Simulation summary

Sr2OBr2 (space group Ibam) | r2SCAN (remark: or more) | largest principal effective mass of holes 50 m_e
CdBr (space group P6_3/mmc), temperature: 600, bands: hse06, carriers: holes, doping: 19 | perturbation theory (r2SCAN) | electronic contribution to the dielectric constant as entered in AMSET 4.7
(001)-oriented CoFe5B2 surface (space group Pmmm) | r2SCAN | surface energy σ 2.7 J/m²
NbTi4N4 (space group P3m1) | r2SCAN | ρ_calc 5.91 g/cm^3 | signed distance to the hull of all other phases (positive above) 44 meV per atom | cohesive energy Ec 6.62 eV/atom | density of states at the Fermi energy 0.43 per eV per atom
Mo2Te3Se (space group P6_3/mmc), temperature: 300 | Boltzmann equation in r2SCAN+rVV10 | r2SCAN BTE lattice thermal conductivity at 300 K, averaged over x, y and z 15.51 W m-1 K-1 | 300 K lattice thermal conductivity (LTC) in the lowest-κ direction from r2SCAN Boltzmann transport calculations 2.08 W m-1 K-1 | max-to-min anisotropy ratio of the phonon thermal conductivity at 300 K from r²SCAN BTE calculations 10.70 | mean phonon Γ/ω at 300 K (r2SCAN BTE) 0.40 % | r2SCAN BTE coherent share of κ_lat at 300 K 0.90 %
Ir8V3NbSc4Sb8 (space group P-4) | r2SCAN | bulk modulus K 161 GPa
Ga2BaSi2As2 (space group R-3m) | HSE06 | calculated E_gap 0.1 eV
2H-WS2 (space group P63/mmc) | r2SCAN+rVV10, quasi-harmonic to first order | coefficient of linear thermal expansion parallel to c at 300 K from DFT with the r2SCAN functional 7.4 10⁻⁶/K